First-principles data

1. lutetium tungsten nitride LuWN₃ (No. 161): r2SCAN meta-GGA computed electronic band gap 1.85 eV